Computed values

H interstitial (H_i) near the interface, o-Hf0.5Zr0.5O2(100) on a-Al2O3, 0.9 Å into the orthorhombic Hf0.5Zr0.5O2 from interface 2, bonded to 1 O at charge +1, bonded to 1 Al + 1 Hf + 1 Zr at charge -1 by HSE06 (remark: one site in one model; the H stays a proton, with its electrons on the stack's own atoms; this method missed its lab check) → isotropic Zr-91 hyperfine coupling of the atom with the most spin (charge state 0) 20.3 MHz
Zr on Al's site near the interface of amorphous ZrO2 on amorphous Al2O3, 0.8 Å into the amorphous Al2O3 from interface 1, at a site bonded to 5 O by HSE06 (remark: one site in one model; this method missed its lab check) → isotropic Zr-91 hyperfine coupling of the atom with the most spin (charge state 0) -247.1 MHz